Simulation summary

Task: estimate the HSE06+D3 result for Bi7Cu8Au(P2Se6)8 (C2, monoclinic).
Answer: average volume per atom 23.7 Å³/atom

Task: estimate the HSE06 result for KMgP (P4/nmm, tetragonal).
Answer: average volume per atom 24.9 Å³/atom